Calculations on Ca2IrB10 (space group Pbam) with DFT (r2SCAN) yield an elastic constant C11 of 320 GPa, an elastic constant C12 of 143 GPa, an elastic constant C13 of 61.9 GPa, an elastic constant C22 of 337 GPa, an elastic constant C23 of 49.1 GPa and an elastic constant C33 of 392 GPa.

Calculations on tetragonal As₂Ru₂Sr (space group I4/mmm, No. 139) with DFT (r2SCAN) yield an elastic constant C11 of 194 GPa, an elastic constant C12 of 79.4 GPa, an elastic constant C13 of 57.9 GPa, an elastic constant C33 of 77.0 GPa, an elastic constant C44 of 29.8 GPa and an elastic constant C66 of 91.6 GPa.